Formula	Case	Theory	Remark	E_seg^FS (substitutional site in bulk Ru → as-cleaved surface site, negative = bound) [eV]
tungsten impurity at the CSL Σ7 (21-30)[0001] symmetric tilt boundary in close-packed hexagonal ruthenium	one solute atom per 0.61 nm²	DFT-r2SCAN	not checked against measurements; the host has moments that may be an artifact	0.16